First-principles data

orthorhombic Zn2Ir2RuMgY3 in Amm2 by r²SCAN => maximum ρλ over the transport axes 31.9 ×10⁻¹⁶ Ω m²
LaAgNb2O7 in I-4m2 by HSE06 => calculated band gap 2.63 eV
cubic Mn4LaP12 in Im-3 by r²SCAN => P 3p orbital occupancy per atom 3.4, P 3p-band center vs. EF (occupied states) -4.38 eV
monoclinic MnAsO2At in P2_1/m by r²SCAN => magnitude of the spin contribution to the manganese magnetic moment in the presence of SOC 4.20 μB
tetragonal InZn2Zr3 in P4/mmm by r²SCAN => Re(ε) at 633 nm 0.74, ε2 at 633 nm 18
monoclinic Pt5RhTi6 in C2/m by r²SCAN => single-crystal elastic constant C46 26.8 GPa
LaCoH4 in Cmcm by r²SCAN => average Bader charge of La 1.80 e, average Bader charge of Co 0.33 e, average Bader charge of H -0.53 e
triclinic C19H13NO in P-1 by HSE06 => calculated Eg (direct) 3.12 eV, calculated Eg^SOC 3.07 eV